Zr2PtS6 (zirconium platinum sulfide) (P-3m1, trigonal), +1% uniaxial strain along [1-100] | LDA | volume per atom: 19.8 A^3/atom